negatively charged NV center in diamond with three cap silicon atoms by r²SCAN hyperfine tensor -> dipolar coupling b of ¹³C at C1 28.6 MHz
VV⁰ in 3C-SiC with side Ge and back Ge at (0, +2, −2)% strain by r²SCAN hyperfine tensor -> dipolar coupling b of ¹³C at C1 23.0 MHz